Calculated properties

LDA gives a sheet of FeTaSe4 in Cm (4 layers) (remark: doubtful) an electronic DOS in a window of about ±0.2 eV centered on the Fermi energy of 0.328 states/eV per atom.

HSE06@PBE gives the (100) facet of ordered Cd0.5Hg0.5S in Pmn2_1 (8.3 Å film) a calculated direct gap E_g,dir of 2.247 eV.

PBEsol predicts that Sb_Se in BaNiSe2 in R-3m (1 in 16) has a unit-cell edge length a of 4.131 Å, a c lattice constant of 19.20 Å, a mean dopant-site bond length (CN = 3) of 2.570 Å and a volume change per atom of 0.727 %.

LDA gives V_N× (next to 3 Si) in ordered Ge1.5Si1.5N4 in P-6 (28-atom cell) (remark: doubtful: the moment doesn't fit the electron count, so bands are partly filled on this k-mesh) a total spin moment per cell of 0.546 μ_B and a maximum local spin moment of 0.055 μ_B.

PBEsol gives H_i× in ReO3-type tungstic oxide (32-atom cell) a calculated highest occupied to lowest unoccupied eigenvalue gap of 0.000 eV.

rev-vdW-DF2 gives the (110) facet of In2O3 (indium sesquioxide) in C2/m (6.4 Å film) (remark: doubtful: it includes the strain energy of another functional's geometry) a surface energy per unit area of 0.99 J m-2.

MACE-MPA-0 (machine-learned potential) predicts that a sheet of SnGe2Bi3Sb3Se12 (remark: doubtful: the cell and its end members may not have kept one structure) has a mixing enthalpy ΔH_mix with respect to GeBiSbSe4 and SnBiSbSe4 in the same 2D structure of -0.928 meV/atom.

PBEsol predicts that AlIn3As4 in P-43m has a crystal density of 5.205 g/cm³, a ⟨d_NN⟩ of 2.537 Å, a unit-cell edge length a of 5.982 Å, a mean nearest-neighbour (NN) distance of indium for a coordination number of 4 of 2.628 Å and a mean nearest-neighbour (NN) distance of aluminum for a coordination number of 4 of 2.483 Å.

r2SCAN predicts that H_N (next to 3 Ti and 3 Zr) in Zr2Ti2CN3 in R-3m (1 in 12) has an energy of substitution of 2.57 eV.

PBE predicts that the (001) facet of PdSeS in P2_1/c (5.6 Å film) has a WF of 4.88 eV.

r2SCAN predicts that the (010) facet of Ca2CuO3 (dicalcium cuprate) in Immm (3.8 Å film) (remark: doubtful: it includes the strain energy of another functional's geometry) has a surface energy per unit area of 1.29 J m-2.

PBEsol predicts that the (100) surface of TaVO4 in Cmmm (6.6 Å film) (remark: doubtful: differences from other cells or methods may come from unequal k-meshes, smearings or other settings) has a maximum local spin moment of 1.086 μ_B.